crystal  case  method  remark  result
clean AlN(10-10) surface after uptake of 8.6 F atoms/nm²  simulation cell with a 0.93 nm² cross-section parallel to the surface  HSE06//r²SCAN+rVV10  a rebuilt layer, which a real surface needn't reach  surface-modification-induced change in vacuum level relative to the electrostatic potential at the slab center 1.92 eV
bare RuAl(110)  O atom (in CO; bonded to C) of reacted Co(CO)3(NO) (split into C2CoNO3 (on Al and Ru) and CO (on Ru)), coverage 1.00 per nm²  r²SCAN on r²SCAN+rVV10 geometries  other products may be lower  Bader charge on O in the ground state -1.15 e; q_Bader(O) with the core hole (hole charge included) -0.72 e; Bader electron gain ΔN of the adsorbate in response to core ionization (overestimates the transferred charge) 0.99